Simulation summary

Compound; Symmetry; Theory; Result
monoclinic CuAgAu3; C2/m, monoclinic; r2SCAN; "ε2^inter(0.5 eV) 77; ε2^inter(0.75 eV) 29; ε2^inter(1 eV) 12; ε2^inter(1.25 eV) 7.2; ε2^inter(1.5 eV) 5.3; ε2^inter(2 eV) 7.1"
Ba2PtZn6; P-3m1; r2SCAN; "ε2^inter(3 eV) 7.0; ε2^inter(5 eV) 4.0"
tetragonal Ba2PtIn7; P-4m2, tetragonal; r2SCAN; "ε2^inter(0.5 eV) 71; ε2^inter(0.75 eV) 38; ε2^inter(1 eV) 22; ε2^inter(1.25 eV) 19; ε2^inter(1.5 eV) 30; ε2^inter(2 eV) 20"
orthorhombic La3Pt2Ag2Ge4; Immm, orthorhombic; r2SCAN; "ε2^inter(0.5 eV) 43; ε2^inter(0.75 eV) 32; ε2^inter(1 eV) 19; ε2^inter(1.25 eV) 20; ε2^inter(1.5 eV) 16; ε2^inter(2 eV) 12"